With hybrid DFT (HSE06), we obtain for Ca4Ag2InGa in R-3m a density of electronic states g(E) within roughly 0.2 eV on either side of the Fermi level of 0.520 states/eV per atom. Calculations on CuZnTe2 in P3m1 with HSEsol yield a density of electronic states g(E) within roughly 0.2 eV on either side of the Fermi level of 0.412 states/eV per atom and a ⟨v$_{F}$⟩ of 5.549 10⁵ m/s. Calculations on an atomically thin sheet of NbTe$_{3}$ in Cmcm (1-layer) with mBEEF yield a density of electronic states g(E) within roughly 0.2 eV on either side of the Fermi level of 0.467 states/eV per atom. Calculations on the (11-20) facet of CoInNi$_{2}$Sb in P-6m2 (4.1 Å thick film) with DFT (r2SCAN) yield a density of electronic states g(E) within roughly 0.2 eV on either side of the Fermi level of 1.008 states/eV per atom.